Calculated properties

formula	system	theory	remark	energy of the highest point on the proposed path relative to the gas-phase reactant [eV]
reaction Cl2* → 2 Cl* on Si-terminated C49-TiSi2(021) (axes a < c < b)	-	rev-vdW-DF2	this method missed its lab check; no saddle, as the path falls straight to the products; a reactant or product has no intact minimum	-0.23
Rh(CH2CHCH2)3* dissociation to Rh(CH2CHCH2)2* + CH2CHCH2* on CH2CHCH2-precovered Rh(211) (2.2 CH2CHCH2 nm⁻²)	cell cross-section 1.78 nm^2	RPBE//rev-vdW-DF2	no saddle, as the path falls straight to the products	1.95
the reaction Si2Cl6* → 2 SiCl3* on Si-terminated CoSi2(111) precovered with 5.4 CH2CHCH2 per nm²	1.12 nm² cell	RPBE//rev-vdW-DF2	the surface itself rearranges; no saddle, and the path may rise further	2.98
the reaction Si2H6* → SiH3SiH2* + H* on Si-terminated TaSi2(10-12) precovered with 7.9 CH3O per nm²	1.53 nm² cell	optB88-vdW//rev-vdW-DF2	the same calculation in rev-vdW-DF2 missed its lab check on clean surfaces' barriers; the layer has a lower arrangement that the search missed; the surface itself rearranges; counts from the reactant's rearranged layer; the top may be too high, as its layer is in a higher form than the reactant's; the search may have missed a lower arrangement of the layer; may include a further rebuilding of the surface; the barrier may be far too high, as the top wasn't joined to the reactant; any barrier to entering the layer is left out; no saddle, as the path falls straight to the products	0.41
the reaction Mo(CH2CHCH2)Cp(CO)2* → Mo(CH2CHCH2)Cp(CO)* + CO* on Mo(110) precovered with 11.4 H per nm²	1.75 nm² cell	optB88-vdW//rev-vdW-DF2	the same calculation in rev-vdW-DF2 missed its lab check on clean surfaces' barriers; the barrier may be far too high, as the top wasn't joined to the reactant; no saddle, as the path falls straight to the products	-2.44
reaction NiCp(NO)* → Ni(Cp)* + NO* on Al-terminated NiAl(100)	-	optB88-vdW//rev-vdW-DF2	the same calculation in rev-vdW-DF2 missed its lab check; it probably has a faster way to split; no saddle, as the path falls straight to the products; the top lies below the separated reactants or products	-4.06
the reaction MoCl4* → MoCl3* + Cl* on Si-terminated tetragonal MoSi2(112) precovered with 8.1 Cl per nm²	1.24 nm² cell	optB88-vdW//rev-vdW-DF2	the same calculation in rev-vdW-DF2 missed its lab check on clean surfaces' barriers; the layer has a lower arrangement that the search missed; the surface itself rearranges; may include a further rebuilding of the surface; no saddle, and the path may rise further	1.41
reaction Ir(CH2CHCHCH2)(Cp)* → Ir(CH2CHCHCH2)* + (Cp)* on Ir(100)	-	RPBE//rev-vdW-DF2	no saddle was found on the path	0.40